Simulation summary

the aqueous cleavage of the Ge-O bond of Ge(OH)3-OSiH3 (a cluster model of SiGe's oxide) by HF with H3O⁺, 3 further explicit waters, etchant at 1 mol/L, its parts already together, associative path
functional: LC-ωPBE-D3(BJ)/SMD//B3LYP-D4
remark: this method missed its lab check
overall free-energy barrier ΔG‡ (25 °C, largest climb from the reactants or any earlier minimum): 46.0 kJ mol⁻¹
base-10 logarithm of the per-bond Eyring rate in s⁻¹ at 25 °C and a pre-associated etchant concentration of 1 mol L⁻¹: 4.7

Br⁻ + SiBr3⁺ ion-pair channel of gas-phase SiBr4 under electron impact
functional: r²SCAN-D4//ωB97X-D3(BJ)
remark: not checked against measurements
0 K thermochemical threshold energy: 8.03 eV